Simulation summary

We ran DFT-r2SCAN on the (210) face of Nb3Ag (space group Pm-3n) and found that its surface energy is 2.2 J m-2.
We ran DFT-r2SCAN on the (021) face of Ba5Nb2O9(O2) (space group C2/c) and found that its surface energy is 0.8 J m-2.